Computed values

BaAuSi3 in I4mm
functional: r2SCAN
shear modulus: 54.1 GPa
Young's modulus: 133 GPa
Poisson ratio: 0.23
density: 6.74 g/cm³
hydrostatic bulk modulus: 80.3 GPa
universal anisotropy index: 0.14

tetragonal cadmium gold fluoride CdAu₂F₈ in P4/mcc
functional: r2SCAN
shear modulus: 19.5 GPa
Young's modulus: 47.0 GPa
Poisson ratio: 0.20
density: 6.40 g/cm³
hydrostatic bulk modulus: 24.4 GPa
universal anisotropy index: 0.45